r2SCAN+rVV10 run on α-cristobalite SiO2(101) slab bearing 4.9 single silanols (≡Si-OH) per square nanometer of surface, band of the bend of OH bonded to Si (mixed with the Si-O stretch of OH bonded to Si; the lower in wavenumber of 2 such; 3 modes per cell) at the reacting site after the step O-H* + Hf(OiPr)4 → O-Hf(OiPr)3* + iPrOH, 1.6 nm² cell (remark: not checked against measurements; the product may have lower forms) finished: infrared intensity (per cell, field normal to the surface) = 180 km/mol
rev-vdW-DF2 run on Si(100)-(2×1), with one NH2 and one H on each dimer, and every NH2 on the same side of the row, band of the Hf-N stretch of N bonded to two C and Hf (mixed with the rock of CH3 bonded to C; rock of CH3 bonded to N; the higher in wavenumber of 2 such; 2 modes per cell) at the reacting site after the step N-H* + Hf(NEtMe)4 → N-Hf(NEtMe)3* + HNEtMe, 1.2 nm² cell (remark: not checked against measurements; the product may have lower forms) finished: infrared intensity (per cell, field normal to the surface) = 2.0 km/mol
r2SCAN+rVV10 run on (0001) face of beta-Si3N4 carrying 6.0 NH2 sites and 6.0 NH sites per nm², band of the Si-N stretch of NH2 bonded to Si (mixed with the motion of the slab's own bonds; 7 modes per cell) at the reacting site before the step N-H* + MoCl5 → N-MoCl4* + HCl, 1.5 nm² cell (remark: not checked against measurements) finished: infrared intensity (per cell, field normal to the surface) = 150 km/mol
r2SCAN+rVV10 run on uncovered (0001) face of ruthenium, band of the in-plane vibration of H bonded to three Ru (mixed with the up-and-down vibration of H bonded to three Ru; the higher in wavenumber of 2 such; 3 modes per cell) at the reacting site after the step SiH3* → SiH2* + H* (earlier: SiH4 dissociates at its bond to H), 1.0 nm² cell (remark: not checked against measurements; other bonds also changed, which the equation doesn't show; the product may have lower forms) finished: infrared intensity (per cell, field normal to the surface) = 1.6 km/mol